Computed values

formula, case, method, result
reactant complex of the gas-phase silylation Ir(acac)(CO)2 + Si2Cl6 → Ir(SiCl3)(CO)2 + SiCl3OC(CH3)(CHC(CH3)(O)), singlet; acac: acetylacetonate, ωB97X-D3(BJ), scissile Ir–O bond distance 2.04 Å; Mayer bond order of the reaction's scissile Ir–O bond 0.95; length of the Si-Si bond cleaved in the reaction 2.33 Å; Mayer bond index of the scissile Si–Si bond 0.90; d(Ir–Si) for the bond formed by the reaction 4.04 Å; Mayer bond index of the Ir-Si bond that the reaction creates 0.00
transition state of the gas-phase silylation Ir(acac)(cod) + SiHCl3 → Ir(SiCl3)(cod) + Hacac, "singlet path, step 2 of 2; Hacac: acetylacetone (enol), acac: acetylacetonate, cod: 1,5-cyclooctadiene", ωB97X-D3(BJ), scissile Ir–O bond distance 2.01 Å; Mayer bond order of the reaction's scissile Ir–O bond 0.60; scissile H–Si bond distance 2.62 Å; Mayer bond order of the reaction's scissile H–Si bond 0.05; d(Ir–Si) for the bond formed by the reaction 2.29 Å; Mayer bond index of the Ir-Si bond that the reaction creates 0.94
gas-phase oxygen transfer Ir(hfac)(CO)2 + N2O → IrO(hfac)(CO)2 + N2, hfac: hexafluoroacetylacetonate, ωB97X-D3(BJ), d(Ir–O) of the new bond in the first product 1.77 Å; Mayer bond order of the new Ir-O bond in the first product 1.70; charge on Ir in the first product from Hirshfeld population analysis 0.33 e